Simulation summary

Q: What does r2SCAN+rVV10 give for MoN (10-10)/NaErS2 (10-14) (remark: this method failed a lab check: work of separation)?
A: The ideal work of separation is 1.05 J m-2.